Computed values

r2SCAN+rVV10 predicts that rhombohedral LaAlO₃ [R3̄c] has a density of 6.56 g/cm³, an energy above competing phases of -104 meV/atom and a cohesive energy of 7.00 eV/atom. Measurements on it find a density of 6.51 g/cm³ (pseudocubic perovskite, single crystal, 298 K). r2SCAN+rVV10 predicts that ZnSc2Se4 [Fd-3m] has a density of 4.76 g/cm³, an energy above competing phases of 14 meV/atom and a cohesive energy of 4.62 eV/atom. r2SCAN+rVV10 gives ordered Zr₀.₅Ti₀.₅Te₂ [P2/m] a density of 6.18 g/cm³, an energy above competing phases of 15 meV/atom, a cohesive energy of 4.41 eV/atom and a states at Fermi level of 0.33 per eV per atom. DFT-r2SCAN gives Ir2 Mg1 Y2 [Immm] a density of 9.32 g/cm³, an energy above competing phases of -27 meV/atom, a cohesive energy of 5.64 eV/atom and a states at Fermi level of 0.46 per eV per atom. DFT-r2SCAN gives InS [P63/mmc] a density of 4.43 g/cm³, an energy above competing phases of -39 meV/atom and a cohesive energy of 3.37 eV/atom. Measurements on InS (orthorhombic, Pnnm) find a density of 5.2 g/cm³ (298 K). DFT-r2SCAN predicts that rock-salt NbC [Fm-3m] has a density of 7.74 g/cm³, an energy above competing phases of 5 meV/atom, a cohesive energy of 7.65 eV/atom and a states at Fermi level of 0.35 per eV per atom. As measured, NbC (Fm-3m) has a density of 7.78 g/cm³ (B1 (rock salt)) and a cohesive energy of 384 kcal/mol, or 8.33 eV per atom. DFT-r2SCAN predicts that Au1 Hf1 Ni1 [Pnma] has a density of 14.81 g/cm³, an energy above competing phases of 85 meV/atom, a cohesive energy of 5.30 eV/atom and a states at Fermi level of 0.49 per eV per atom. DFT-r2SCAN predicts that B2 Ba3 S6 [C2/c] has a density of 3.52 g/cm³, an energy above competing phases of 3 meV/atom and a cohesive energy of 4.96 eV/atom. DFT-r2SCAN gives clinoenstatite (MgSiO3) [P21/c] a density of 3.22 g/cm³, an energy above competing phases of -7 meV/atom and a cohesive energy of 6.04 eV/atom. Experimentally, it has a density of 3.18 g/cm³ (clinoenstatite, 293 K). DFT-r2SCAN gives Ca1 Sn1 Sr1 [Pnma] a density of 3.90 g/cm³, an energy above competing phases of -36 meV/atom and a cohesive energy of 3.19 eV/atom. DFT-r2SCAN gives In1 Sn2 Y1 [Cmmm] a density of 6.86 g/cm³, an energy above competing phases of 49 meV/atom, a cohesive energy of 3.71 eV/atom and a states at Fermi level of 0.56 per eV per atom. DFT-r2SCAN gives N2 Sn1 Ti3 [P6₃/mmc] a density of 6.37 g/cm³, an energy above competing phases of 33 meV/atom, a cohesive energy of 5.88 eV/atom and a states at Fermi level of 0.60 per eV per atom. r2SCAN+rVV10 gives ZnInAsS [R3m] a density of 4.97 g/cm³, an energy above competing phases of 114 meV/atom and a cohesive energy of 3.16 eV/atom. DFT-r2SCAN gives YCu2 [Imma] a density of 6.76 g/cm³, an energy above competing phases of -16 meV/atom, a cohesive energy of 4.22 eV/atom and a states at Fermi level of 0.60 per eV per atom. optB86b-vdW predicts that NOF [P212121] has a density of 1.87 g/cm³ and an energy above competing phases of -27 meV/atom. Measurements on NOF (solid) find a density of 1.719 g/cm³ (solid, below melting point). r2SCAN+rVV10 predicts that ordered TiTe₁.₅S₁.₅ [Pm] has a density of 5.14 g/cm³, an energy above competing phases of 220 meV/atom, a cohesive energy of 4.15 eV/atom and a states at Fermi level of 0.17 per eV per atom. r2SCAN+U predicts that Cu1 O8 P2 Sr2 [C2/m] has a density of 3.85 g/cm³. r2SCAN+rVV10 gives ordered ZnTe₀.₂₅Se₀.₇₅ [Pmn2₁] a density of 5.46 g/cm³, an energy above competing phases of 16 meV/atom and a cohesive energy of 2.91 eV/atom. DFT-r2SCAN gives Ba2GeSi3O10 [P21] a density of 3.97 g/cm³, an energy above competing phases of 17 meV/atom and a cohesive energy of 6.08 eV/atom. DFT-r2SCAN predicts that In1 O1 Rb1 [C2/m] has a density of 4.74 g/cm³ and an energy above competing phases of 5 meV/atom. DFT-r2SCAN gives B2 Mo2 Ta1 [P4/mbm] a density of 11.13 g/cm³, an energy above competing phases of 95 meV/atom, a cohesive energy of 6.79 eV/atom and a states at Fermi level of 0.48 per eV per atom. r2SCAN+rVV10 gives As1 In3 S6 [P1̄] a density of 4.47 g/cm³, an energy above competing phases of 36 meV/atom and a cohesive energy of 3.53 eV/atom. revTPSS predicts that Sr2Au3Zn2 [Cmcm] has a density of 9.38 g/cm³ and a states at Fermi level of 0.41 per eV per atom. r2SCAN+rVV10 gives chalcopyrite CdSiAs2 [I-42d] a density of 5.09 g/cm³, an energy above competing phases of -49 meV/atom and a cohesive energy of 3.26 eV/atom. In the lab, CdSiAs2 (I-42d) shows a density of 5.117 g/cm³ (chalcopyrite, X-ray).